DFT results

clean (110) surface of molybdenum, surface Mo atom (bonded to 10 Mo, and to N of the adsorbate; 0.1 Å above the adsorbate-free surface's top heavy atom) beside intact adsorbed tBuNH2, coverage 0.89 per nm² by r2SCAN+rVV10 -> min. Mo-Mo bond distance 2.73 Å, length of the longest molybdenum–molybdenum bond 3.17 Å, Mo(surface)-N(adsorbate) bond distance 2.32 Å